{"compound": "SiCl4* → SiCl3* + Cl* over Ni-terminated δ-Ni2Si(100) (axes b < a < c) in the presence of 15.3 Si per nm²", "system": "1.05 nm² surface supercell", "method": "RPBE//rev-vdW-DF2", "reverse barrier height, Eb,rev, from products at infinite separation on the surface [eV]": 1.44, "transition-state energy relative to the gas-phase reactant [eV]": 1.18}
{"compound": "surface reaction HF(a) → F(a) + H(a) over Si-terminated Mo3Si(110) precovered by F at 17.7 per nm²", "system": "1.35 nm² surface supercell", "method": "r²SCAN+rVV10//rev-vdW-DF2", "remark": "the same calculation in rev-vdW-DF2 missed its lab check on clean surfaces' barriers; the surface itself rearranges; the layer rearranges into a higher form than its reference, and a lower one may exist; the barrier may be too high, as the path starts above the reactants' lowest state", "reverse barrier height, Eb,rev, from products at infinite separation on the surface [eV]": 1.80}